Computed values

With r²SCAN+U+rVV10, we obtain for CsRbCoBr₄ (P2₁/m, no. 11) a calculated VBM–CBM gap of 3.3 eV. With r2SCAN meta-GGA, we obtain for Nb₂Pt₉Zn (P4/mmm, no. 123) a Re(ε) at 633 nm of 15 and an imaginary part of the dielectric constant at a wavelength of 633 nm of 36. With r2SCAN meta-GGA, we obtain for Mg₂NiZn₃ (R3̄m, no. 166) a heat of formation of -0.2 eV per atom. With r2SCAN meta-GGA, we obtain for Pd2NiAl (I4/mmm) an occupation n_4d per Pd atom of 9.4, an occupied Pd 4d band center relative to the Fermi level of -3.58 eV, an occupation n_3d per Ni atom of 8.9, an occupied Ni 3d band center relative to the Fermi level of -1.39 eV, an occupation n_3p per Al atom of 2.2 and an occupied Al 3p band center relative to the Fermi level of -3.98 eV. Calculations on Tb₃NTe₃ (P2₁/c, no. 14) with r²SCAN+rVV10 yield a density-of-states mass of conduction electrons of 1.6 m_0, a CB effective density of states at 300 K of 4.9e+19 cm^-3, a splitting between the lowest and second-lowest conduction bands of 0.09 eV, a hole mass of 0.45 m_0, a m_h* (DOS) of 0.52 m_0 and an effective density of states at the valence band edge at 300 K of 9.5e+18 cm^-3. Calculations on Rb3Ag3MgCl8 (R-3m) with r²SCAN + spin-orbit coupling yield a SOC-induced valence-band spin splitting of 0.00 meV, a linear spin-splitting coefficient for holes of 0.00 eV Å, a magnitude of the conduction-band spin splitting of 0.00 meV and a spin-splitting coefficient α for conduction electrons of 0.00 eV Å. Calculations on LaRuGeF (P4/nmm, no. 129) with r2SCAN meta-GGA yield a reflectance dip wavelength of 460 nm and a R_min at the reflectivity dip of 32 %. Calculations on KNaCuSi4O10 (P-1) with r²SCAN+U yield an occupation n_2p per O atom of 5.2 and a mean energy of the filled oxygen 2p states measured from the valence band edge of -3.27 eV. With r2SCAN meta-GGA, we obtain for FeCo₅Ni₁₂ (Cmmm, no. 65) a mean atomic volume of 11 Å3/atom. Calculations on KUGeO₅ (C2/c, no. 15) with r²SCAN+U shifted to the HSE06 gap yield a 589 nm refractive index along an indicatrix axis inclined at 15° to a of 1.83, a n (E ∥ b, λ = 589 nm) of 1.86 and an index of refraction at 589 nm for light polarized 10° from the c-axis of 1.90. Calculations on Zr₄Co₂AsP (Pm, no. 6) with r2SCAN meta-GGA yield a heat of formation of -0.9 eV per atom. With r²SCAN+rVV10 shifted to the HSE06 gap, we obtain for TlAgOsCl₆ (C2, no. 5) an index of refraction at 589 nm for light polarized 11° from the c-axis of 2.33, a 589 nm refractive index along an indicatrix axis inclined at 16° to a of 2.61 and a n (E ∥ b, λ = 589 nm) of 2.84. Calculations on YScMgIn (F4̄3m, no. 216) with r2SCAN meta-GGA yield an ε″ (interband, 0.5 eV) of 9.7, an ε″ (interband, 0.75 eV) of 42, an ε″ (interband, 1 eV) of 26, an ε″ (interband, 1.25 eV) of 31, an ε″ (interband, 1.5 eV) of 27 and an ε″ (interband, 2 eV) of 19. Calculations on NaCaMnBr5 (C2/c) with r²SCAN+U+rVV10 yield an electron effective mass m* of 0.43 m_0. Calculations on Eu₃Al₂As₄ (C2/c, no. 15) with r²SCAN+rVV10 yield a density of electronic states at ε_F of 0.048 per eV per atom. With r2SCAN meta-GGA, we obtain for EuAgTiO₄ (Pbcm, no. 57) an ε″ (interband, 3 eV) of 1.0 and an ε″ (interband, 5 eV) of 4.9.